Simulation summary

a free pair of neutral cobalt and tin atoms (zero of energy at infinitely separated atoms, lowest electronic state obtained) was studied in scalar-relativistic PBE0 (remark: not checked against measurements), where its V(r = 0.3 Å) equals 8474.4 eV, its V(r = 0.35 Å) equals 5711.8 eV, its V(r = 0.4 Å) equals 3982.2 eV, its V(r = 0.45 Å) equals 2874.6 eV, its V(r = 0.5 Å) equals 2075.7 eV and its V(r = 0.6 Å) equals 1097.5 eV.